First-principles data

compound  system  functional  remark  result
β-Si3N4(0001) (NH2: 6.0 nm⁻², NH: 6.0 nm⁻²)  band of the N-H stretch of hydrogen-bonded NH bonded to two Si (one mode per cell) at the reacting site after the step N-H* + SiMe3(NMe2) → N-SiMe2(NMe2)* + CH4, 1.5 nm² surface cell  rev-vdW-DF2  such values missed their lab check in r2SCAN+rVV10; the product may have lower forms  ω_harm 3203 1/cm
Mo self-diffusion along the Σ3 (112)[1-10] symmetric tilt grain boundary in bcc Mo  -  DFT-PBEsol  the same calculation in r2SCAN missed its lab check  E_m^vac along [1-10] for Mo 1.26 eV; E_m^vac along [11-1] for Mo 1.05 eV; diffusion barrier of the Mo self-interstitial along [11-1] 0.00 eV